DFT results

Crystal; Space group; Case; Method; Remark; Maximum zone-center phonon frequency (no LO-TO splitting) [cm⁻¹]
orthorhombic HRhSe2; Pmn21, orthorhombic; -; rVV10; without LO-TO splitting; 2178
hexagonal SrAuSb; P-6m2, hexagonal; -; GGA-PBEsol; without LO-TO splitting; 158
tetragonal Ti2SiGeO8; I-4m2, tetragonal; lattice parameters set to Sn2SiGeO8 values; r²SCAN; without LO-TO splitting; 874
rhombohedral Sn4STe3; R-3m, rhombohedral; +1% uniaxial deformation along [11-20]; GGA-PBEsol; without LO-TO splitting; 183